According to r2SCAN+rVV10, the reaction W-O + HBr → W-Br + H-O of one molecule with one W-O bond in amorphous WO3 (at one 1.7 Å bond picked for a low transition state, with the attacked W bonded to 4 O, and the leaving O to 1 W, before the molecule comes) (remark: a learned potential made the glass; its cells are open ones, with large voids) has a Bader charge on the attacked W atom of 2.91 e and a net atomic charge of the leaving O from Bader analysis of -0.82 e.